Computed values

Sn4AgSe5 (#87) was studied in BEEF-vdW, where its density of electronic states g(E) within roughly 0.2 eV on either side of the Fermi level equals 0.333 states/eV per atom.
Sn2SiGeS4Se4 (#1) was studied in MACE-MPA-0+D3(BJ) (machine-learned potential), where its bulk modulus B0 equals 39 GPa.
Within hybrid DFT (HSE06), ordered Cd0.75Hg0.25Se (#8) is found to have a cell parameter a of 7.537 Å, a b lattice parameter of 4.354 Å, a c-axis length of 14.42 Å, a density ρ of 6.087 g/cc, a mean nearest-neighbour (NN) spacing of 2.663 Å and an average distance from Cd to its 4 nearest neighbors of 2.662 Å.
A (100) slab of SnHgK2Se4 (#121) (film thickness 12.0 Å) was studied in MS1 (remark: doubtful: it includes the strain energy of another functional's geometry), where its surface formation energy equals 0.17 J/m^2.
AgAu2Y3Cd2Mg (#38) was studied in DFT (r2SCAN), where its density of electronic states g(E) within roughly 0.4 eV on either side of the Fermi level equals 0.652 states/eV per atom and its E_mix (ref. Mg3Y3Au2Ag and Cd3Y3Au2Ag, both P-62m) equals -9.333 meV/atom.
A neutral Ga-on-As antisite (site 4 of 4) in Ga3AlAs4 (P21) (64-atom cell, from the pure elements) was studied in r2SCAN-L (remark: doubtful: it includes the strain energy of another functional's geometry), where its formation enthalpy equals 1.44 eV.
Within hybrid DFT (HSE06), the (100) surface of Cd2STe (Pmn21) (10.9 Å film) is found to have a calculated Eg of 2.26 eV.
The Al_Ga defect (site 1 of 2) in Ga4Ti8CN3 (#164) (25% Al doping) was studied in DFT (PBEsol), where its density of electronic states g(E) within roughly 0.4 eV on either side of the Fermi level equals 0.422 states/eV per atom.
The Se_S defect (site 3 of 4) in SnWS4 (#164) (1-in-24 replacement) was studied in r2SCAN+D3(BJ), where its energy of substitution equals 0.34 eV.
Within SevenNet-l3i5 (machine-learned potential), a (001) slab of rock-salt PuSb (film thickness 6.1 Å) is found to have a surface formation energy of 0.22 J/m^2.
A (100) slab of CoIr8 (#139) (film thickness 4.0 Å) was studied in DFT (r2SCAN), where its density of electronic states g(E) within roughly 0.2 eV on either side of the Fermi level equals 0.871 states/eV per atom, its spin polarization near the Fermi level equals 0.61 % and its largest atomic spin magnetic moment equals 2.098 μB.
Within MGGAC, the (11-20) surface of PtB (P-3m1) (7.7 Å film) is found to have a density of electronic states g(E) within roughly 0.2 eV on either side of the Fermi level of 0.222 states/eV per atom.